Calculated properties

Q: What does DFT-r2SCAN give for Pd6Te in R-3m, No. 166?
A: The volume is 15.9 Å³/atom.

Task: estimate the r2SCAN+U result for inverse spinel cobalt ferrite in Imma, No. 74.
Answer: volume 10.6 Å³/atom

Task: estimate the r2SCAN+rVV10 result for GeBPO5 in P212121, No. 19.
Answer: volume 13.2 Å³/atom

Q: What does r2SCAN+rVV10 give for NiBTe3 in P-3?
A: The volume is 22.4 Å³/atom.

Q: What does r2SCAN+rVV10 give for Sc4Sn3O12 in P-1, No. 2?
A: The volume is 11.5 Å³/atom.

Q: What does DFT-r2SCAN give for CuIn3Si2 in P-3m1, No. 164?
A: The volume is 22.2 Å³/atom.

Task: estimate the DFT-r2SCAN result for TiMnGe2 in Pbam, No. 55.
Answer: volume 14.8 Å³/atom

Task: estimate the DFT-r2SCAN result for Zr5GaBi in P21/m, No. 11.
Answer: volume 22.6 Å³/atom

Q: What does r2SCAN+rVV10 give for Mg2Sc2Se5 in C222, No. 21?
A: The volume is 22.3 Å³/atom.

Q: What does r2SCAN+rVV10 give for CuGaSiP3 in Pnnm (no spin)?
A: The volume is 18.3 Å³/atom.

Q: What does DFT-r2SCAN give for Ge2C in Cmmm, No. 65 (no spin)?
A: The volume is 19.0 Å³/atom.

Q: What does DFT-r2SCAN give for KZn2Po2 in C2/m, No. 12?
A: The volume is 36.5 Å³/atom.

Task: estimate the DFT-r2SCAN result for CuMgGe3N5 in P21, No. 4.
Answer: volume 11.4 Å³/atom

Q: What does r2SCAN+rVV10 give for Ta2PtTe5 in Cmcm, No. 63 (no spin)?
A: The volume is 27.6 Å³/atom.

Q: What does r2SCAN+U give for TlNiInI6 in P4/nbm, No. 125?
A: The volume is 60.8 Å³/atom.

Task: estimate the HSEsol result for Ba2Sb2Te5 in P21/c, No. 14 (no spin).
Answer: volume 35.4 Å³/atom